Task: estimate the r2SCAN+rVV10 result for a surface Al atom (bonded to 5 O, and to O of the adsorbate; 1.9 Å below the adsorbate-free surface's top heavy atom) beside intact adsorbed benzaldehyde on OH-terminated amorphous Al<sub>2</sub>O<sub>3</sub> (7.2 OH nm⁻²) (coverage = 0.90/nm2) (remark: one small patch, and a learned potential made the glass; the surface is metastable, as it has a lower form).
Answer: minimum Al–O bond length 1.82 Å, distance from Al to its farthest bonded O neighbor 2.13 Å and Al(surface)-O(adsorbate) bond distance 2.00 Å